Simulation summary

r2SCAN+D3(BJ) gives AgCdHgAlS4 [Ama2] (remark: doubtful: it includes the strain energy of another functional's geometry) a mixing energy relative to AgCd2AlS4 and AgHg2AlS4 in the Ama2 structure of -3.272 meV/atom.